Computed values

Q: What does HSE06 give for perovskite KTaO3 (carriers: electrons)?
A: The electron effective mass m* along the axis of smallest mass (HSE06 hybrid functional, spin-orbit effects excluded) is 0.46 m_0, the electron effective mass m* along the axis of largest mass (HSE06 hybrid functional, spin-orbit effects excluded) is 0.46 m_0, the assured electron DOS mass mde calculated with the HSE06 hybrid functional neglecting spin–orbit coupling is 1.68 m_0, the electron Fermi surface complexity factor (HSE06, no SOC) is 7.1, the assured Fermi surface complexity factor for electrons from HSE06 without spin-orbit coupling is 7.1 and the minimum vertical separation between the two lowest conduction bands near the CBM (HSE06 without SOC) is 0.00 eV.